First-principles data

crystal, symmetry, theory, atomic volume [Å3/atom]
Ca2Ni, "I4/mcm, No. 140", GGA-PBEsol, 25